Simulation summary

F6 Na1 Tl3 (space group Fm-3m) by r2SCAN => electron band mass 1.20 m_0
Am1 O4 V1 (space group Fddd) by r2SCAN => electron band mass 27.00 m_0